Formula, System, Theory, Remark, "Coverage-induced shift of the transition-state energy from its clean-surface value, both relative to the gas phase [eV]"
reaction Ru(cymene)(tmm)* + O* → Ru(cyclo[C(C(CH3)2)CHCHC(CH3)CHCH])(tmm)* + OH* on Ru(0001) precovered with 5.0 O per nm², "1.59 nm² cell, cymene: p-cymene, tmm: trimethylenemethane", r2SCAN+rVV10//rev-vdW-DF2, the same calculation in rev-vdW-DF2 missed its lab check on clean surfaces' barriers; the clean surface's cell may differ in width; the clean surface's value is doubtful, 1.23
cleavage of adsorbed CH3CH(CH3)OH to adsorbed CH3CH(CH2)OH plus adsorbed H on Mo(110) precovered to 1.1 PhMe per nm², surface cell area 1.75 nm², optB88-vdW//rev-vdW-DF2, the same calculation in rev-vdW-DF2 missed its lab check on clean surfaces' barriers; the clean surface's cell may differ in width, 0.15
"SiHCl3* → SiCl3* + H* reaction on Ni-precovered (22.9 Ni/nm²), Ni-terminated δ-Ni2Si(100) with axes b < a < c", surface cell area 1.05 nm², optB88-vdW//rev-vdW-DF2, the same calculation in rev-vdW-DF2 missed its lab check on clean surfaces' barriers; the saddle is mainly another motion than the bond's breaking; it binds differently on the clean surface, 0.48
reaction Ir(MeCp)(cod)* → Ir(cyclo[CCH2CH2CHCHCH2CH2CH])(MeCp)* + H* on Ir(211) precovered with 7.7 CO per nm², "1.82 nm² cell, cod: 1,5-cyclooctadiene", RPBE//rev-vdW-DF2, it binds differently on the clean surface, 5.95
reaction Rh(EtCp)(chd)* → Rh(chd)* + (EtCp)* on Rh(111) precovered with 5.7 NH per nm², "1.57 nm² cell, chd: 1,3-cyclohexadiene", RPBE//rev-vdW-DF2, the clean surface's value is doubtful; DFT didn't follow the whole path; it binds differently on the clean surface, 1.90
reaction Ni(tmeda)Cl2* → Ni(CH3N(CH2)CH2CH2N(CH3)CH3)Cl2* + H* on Ni/Si-terminated NiSi(111) precovered with 5.2 Cl per nm², "1.54 nm² cell, tmeda: tetramethylethylenediamine", optB88-vdW//rev-vdW-DF2, "the same calculation in rev-vdW-DF2 missed its lab check on clean surfaces' barriers; the layer rearranges into a higher form than its reference, and a lower one may exist; the search may have missed a lower arrangement of the layer; it binds differently on the clean surface", 1.22
reaction RuF5* → RuF4* + F* on Al-terminated RuAl(100) precovered with 2.8 CH3CH(CH2)CH3 per nm², surface cell area 1.07 nm², RPBE//rev-vdW-DF2, -, 1.24
the reaction SiH3N(CH3)2* → N(CH3)2* + SiH3* on Si-terminated tetragonal WSi2(112) precovered with 12.9 O per nm², 1.24 nm² cell, RPBE//rev-vdW-DF2, the surface itself rearranges; may include a further rebuilding of the surface; it binds differently on the clean surface, 1.34